We ran harmonic transition-state theory on rev-vdW-DF2 on the reaction CHCHO* → HCO* + CH* on Cu(111) (remark: this method missed its lab check on barriers) and found that its log10 of the forward rate constant in s⁻¹ (200 °C) is -6.3, its log10 of the forward rate constant in s⁻¹ (300 °C) is -2.9, its log10 of the forward rate constant in s⁻¹ (400 °C) is -0.6 and its log10 of the backward rate constant in s⁻¹ (300 °C, per site at unit coverages) is 11.4.